{"compound": "Ca3Sn2PbHg3O6Cl6", "space_group": "Cm", "method": "DFT-PBEsol", "electron band mass [m₀]": 0.73}
{"compound": "PtNiAl3", "space_group": "P3m1", "method": "optB88-vdW", "DOS within ~0.4 eV of E_F [states/eV per atom]": 0.231}
{"compound": "CrAl4", "space_group": "I4/m", "method": "SevenNet-l3i5 (machine-learned potential)", "remark": "doubtful: it relaxed to a cell whose proportions differ from the given one's by over 8%", "compression modulus [GPa]": 115}
{"compound": "RbNbAsO5Cl", "space_group": "P4/nmm", "method": "DFT-r2SCAN", "calculated maximum bandgap in the neighbourhood of the Fermi energy [eV]": 3.751, "calculated HOMO-LUMO gap [eV]": 3.751}
{"compound": "Hf2Co6B", "space_group": "P4/mmm", "system": "vanadium substitutional on Hf, 1 in 8", "method": "r2SCAN+rVV10", "remark": "doubtful", "substitutional energy [eV]": 1.09}
{"compound": "Pd7Au5(100) surface", "space_group": "C2/m", "system": "19.2 Å film", "method": "GAM", "calculated band gap E_g [eV]": 0.00}
{"compound": "WCr3(110) surface", "space_group": "Fm-3m", "system": "4.1 Å film", "method": "DFT-PBEsol", "γ_surf [J/m^2]": 3.31}
{"compound": "InGaSb2", "space_group": "Pmn21", "system": "Hg substitutional on In (site 2 of 2), 1 in 8", "method": "OFR2", "remark": "doubtful: it includes the strain energy of another functional's geometry", "substitutional energy [eV]": 0.78}
{"compound": "CaPdBi", "space_group": "Pnma", "system": "(100) surface, 14.8 Å film", "method": "DFT-r2SCAN", "γ_surf [J/m^2]": 0.88}
{"compound": "Zr5Sb4", "space_group": "P63/mcm", "system": "Hf substitutional on Zr (7-fold site), 10% Hf", "method": "DFT-r2SCAN", "DOS within ~0.4 eV of E_F [states/eV per atom]": 0.559}
{"compound": "B2 ruthenium aluminide", "space_group": "Pm-3m", "system": "Be substitutional on Al, 12.5% Be", "method": "rev-vdW-DF2", "remark": "doubtful", "DOS within ~0.4 eV of E_F [states/eV per atom]": 0.829}
{"compound": "AlB6N7", "space_group": "C2", "system": "neutral Al vacancy, 56-atom cell, from the pure elements", "method": "PET-OMat-S+D3(BJ) (machine-learned potential)", "ΔE_f [eV]": 6.95}
{"compound": "BaCF(010) surface", "space_group": "C2/m", "system": "10.8 Å film", "method": "DFT-r2SCAN", "remark": "doubtful: the cell isn't fully relaxed", "γ_surf [J/m^2]": 0.57}
{"compound": "Na2LaYTe3S", "space_group": "Pm", "method": "DFT-PBEsol", "calculated band gap E_g [eV]": 1.17}
{"compound": "sodium iodate(100) surface", "space_group": "Pnma", "system": "9.6 Å film", "method": "DFT (LDA)", "remark": "doubtful: it includes the strain energy of another functional's geometry", "γ_surf [J/m^2]": 0.52}
{"compound": "HfSnS3Te", "space_group": "Cm", "system": "neutral Hf vacancy (5-fold site), 24-atom cell, from the pure elements", "method": "vdW-DF-C09", "remark": "doubtful: it includes the strain energy of another functional's geometry", "ΔE_f [eV]": 6.12}
{"compound": "CuBSSe", "space_group": "Cc", "system": "Sb substitutional on S, 1 in 10", "method": "r2SCAN+rVV10", "cell spin magnetic moment [μ_B]": 1, "maximum spin magnetic moment on a single atom [μ_B]": 0.121}
{"compound": "Sc3TiN4", "space_group": "Pm-3m", "system": "Cd substitutional on Sc, 16.7% Cd", "method": "DFT-r2SCAN", "cell length a [angstrom]": 4.490, "average distance from the impurity site to the 6 nearest atoms [angstrom]": 2.331, "volumetric strain based on volume per atom [%]": 3.790}
{"compound": "LaCu3S3", "space_group": "R-3", "system": "Ti substitutional on La, 1 in 4", "method": "N12", "calculated HOMO-LUMO gap [eV]": 0.215}
{"compound": "zinc-blende HgSe", "space_group": "F-43m", "system": "Mn substituting for Hg, 1 in 16", "method": "SCAN+rVV10", "cell spin magnetic moment [μ_B]": 4.928, "maximum spin magnetic moment on a single atom [μ_B]": 4.349}
{"compound": "AlGaNb2O8", "space_group": "Cm", "method": "DFT-HSE06", "average distance from Ga to its 6 nearest neighbors [angstrom]": 1.975, "average distance from Al to its 6 nearest neighbors [angstrom]": 1.926}
{"compound": "Pd5GaP", "space_group": "P4/mmm", "system": "Zn substitutional on Ga, 1 in 4", "method": "DFT-r2SCAN", "substitutional energy [eV]": 0.39}
{"compound": "ScCoGa3", "space_group": "Pm-3m", "system": "neutral Sc-on-Ga antisite (14-fold site), 30-atom cell, from the pure elements", "method": "DFT-PBEsol", "ΔE_f [eV]": -0.16}
{"compound": "monoclinic lead selenate(001) surface", "system": "3.5 Å film", "method": "rev-vdW-DF2", "ionization potential (IP) [eV]": 7.44}
{"compound": "Li2MgMnF6", "space_group": "R3", "system": "Pb substituting for Li (site 1 of 2), 1 in 8", "method": "SCAN+rVV10", "cell spin magnetic moment [μ_B]": 19, "maximum spin magnetic moment on a single atom [μ_B]": 4.604}
{"compound": "Ba2CN2BrI", "space_group": "Cm", "method": "HSEsol", "calculated maximum bandgap in the neighbourhood of the Fermi energy [eV]": 4.797, "calculated HOMO-LUMO gap [eV]": 4.797}
{"compound": "Ca6Zn5Ga", "space_group": "C2/m", "method": "WC", "DOS within ~0.4 eV of E_F [states/eV per atom]": 0.612}
{"compound": "lithiotantite (LiTa3O8)", "method": "DFT-r2SCAN", "electron band mass [m₀]": 1.77}
{"compound": "Zr2TiGa2", "space_group": "C2/m", "system": "Nb substituting for Ti, 1 in 7", "method": "r2SCAN+SOC", "DOS within ~0.4 eV of E_F [states/eV per atom]": 0.872}
{"compound": "InB5N4As2", "space_group": "Cm", "system": "neutral B vacancy (site 3 of 5), 36-atom cell", "method": "DFT-r2SCAN", "maximum atomic displacement in the host lattice [angstrom]": 0.324}
{"compound": "Tl2ZrSe3", "space_group": "P21/m", "method": "DFT-HSE06", "calculated minimum direct band gap [eV]": 1.129}
{"compound": "CrRh3", "space_group": "Pm-3m", "system": "vanadium substitutional on Cr, 1 in 8", "method": "DFT-PBEsol", "cell length a [angstrom]": 3.742, "average distance from the impurity site to the 12 nearest atoms [angstrom]": 2.648, "volumetric strain based on volume per atom [%]": 0.189}